Calculated properties

monoclinic zirconium oxide (P21/c, No. 14), Sn replacing Zr, ground-state structure at each charge state q
functional: DFT-HSE06
remark: not checked against measurements
Fermi level above EV at which the stable charge state changes between 0 and -2, for a hydrostatic volume change of -1.5%: 4.580 eV
Fermi level above EV at which the stable charge state changes between 0 and -2, for a hydrostatic volume change of +1.5%: 4.315 eV
(0/-2) charge transition level above the VBM at -2% biaxial strain in the (001) plane: 4.758 eV
(0/-2) charge transition level above the VBM at +2% biaxial strain in the (001) plane: 4.134 eV
thermodynamic transition level ε(0/-2) relative to the valence band maximum, uniaxial stress along [100] giving -1% strain: 4.517 eV
thermodynamic transition level ε(0/-2) relative to the valence band maximum, uniaxial stress along [100] giving +1% strain: 4.363 eV